Simulation summary

a-SiO2 (4.1 OH/nm²), band of the rock of CH3 bonded to N (the 2nd highest in wavenumber of 3 such; one mode per cell) at the reacting site before the step O-H* + (O)2Hf(C5H5)(NMe2)* → (O)3Hf(C5H5)* + HNMe2 (earlier: HfCp(NMe2)3 binds at O-H and loses NMe2 as HNMe2, then the grafted group loses NMe2 as HNMe2 to another O-H), 1.5 nm² surface cell; PBEsol (remark: not checked against measurements; one small patch, and a learned potential made the glass); absolute IR intensity A per cell (E-field perpendicular to the surface) 0.9 km/mol
ordered Mg0.5Zn0.5Se (#115), C_Mg, ordered alloy; r²SCAN+rVV10 (remark: the spin is unsure); no. of unpaired electrons for defect charge +2 0.0; no. of unpaired electrons for defect charge +1 1; no. of unpaired electrons for defect charge 0 0.0; no. of unpaired electrons for defect charge -1 1; μ_C in the PAW sphere at defect charge state q = +1 0.42 μB; μ_C in the PAW sphere at defect charge state q = -1 0.20 μB
free-standing rutile (P42/mnm) GeO2(110) slab with 6 cation layers, 2×1 cell, bare, doped with 2 N for O and 1 O vacancy per 36 Å² cell, dopants in the outermost cation layer; r²SCAN+rVV10 (remark: not checked against measurements); N solution energy E_sol (NH3 as source, H2O as by-product) 1.685 eV per N; Δ(E_vac,near − E_vac,far) on doping (faces near to and far from the dopants) -0.32 eV
(0001)-oriented β-Si3N4 with surface concentrations of 6.0 × 10¹⁴ NH2/cm² and 6.0 × 10¹⁴ NH/cm², N atom (in Cl5H5HfN3Si2; bonded to 2 H, Si and Hf; donating an H bond to Cl) of the adsorbed product of the step Hf-N-H* + Si2Cl6 → Hf-N-Si(SiCl3)Cl2* + HCl (earlier: HfCl4 binds at N-H and loses Cl as HCl, then NH3 replaces the grafted group's Cl with NH2, releasing HCl (three times); SiCl3 = trichlorosilyl), at a coverage of 0.67/nm²; r²SCAN+rVV10 (remark: the product may have lower forms); internuclear distance of the nitrogen-hydrogen bond 1.02 Å; internuclear distance of the nitrogen-silicon bond 1.91 Å; internuclear distance of the nitrogen-hafnium bond 2.30 Å; r(H···Cl) as hydrogen-bond donor 2.49 Å; vertical offset Δz from the highest non-H atom of the pre-adsorption surface 2.6 Å
hydroxylated wurtzite ZnO(0001) (5.6 bridging OH/nm²), surface O atom (bonded to H and Zn, and to Hf of the adsorbate; donating an H bond to O; 0.5 Å above the adsorbate-free surface's top heavy atom; one of 2 alike) beside intact adsorbed Hf(NMe2)4, at a coverage of 0.92/nm²; r²SCAN ΔSCF on r²SCAN+rVV10 geometries (remark: its lab check passed, but had no case like this; the slab has an unscreened polarization field; the slab's own field lowers the top's lines by roughly 0.2 eV against the substrate's; a bond of the surface opens); O 1s core ionization energy (relative to the vacuum level of the surface with no adsorbate, calibrated using one experimental peak) 533.98 eV; binding energy offset of the oxygen 1s photoemission peak from the substrate's own peak 0.71 eV; O 1s initial-state shift vs. the substrate line -0.19 eV
wurtzite GaN, As_N–As_N, spin state with total moment 0 μB for defect charge +2 and 1 μB for defect charge +1; HISS (remark: such barriers missed their lab check, and real ones can be far lower); classical e⁻ capture barrier (CCD curve crossing, q_initial = +2) 0.74 eV; nonradiative electron capture barrier in the Marcus approximation, charge state +2 before capture 0.63 eV; classical barrier for hole capture at charge state +1 (configuration-coordinate diagram) 0.10 eV; Marcus barrier for hole capture in charge state +1 0.03 eV
reaction Al(iPr-amd)(C2H5)* → Al(C2H5)* + iPr-amd* on Al/Cu-terminated η2-CuAl(001) (axes b < c < a), iPr-amd: N,N'-diisopropylacetamidinate; RPBE//rev-vdW-DF2 (remark: a much lower path may exist); activation energy (Ea) relative to the adsorbed reactant state 0.90 eV
ordered Mg0.75Cd0.25Te (#215), Ti_Mg, ordered alloy; r²SCAN+rVV10 with HSE06 band edges (remark: such peaks were too low in GaN; this method missed its lab check on levels); emission maximum assuming radiative electron capture by a center of charge +1 1.19 eV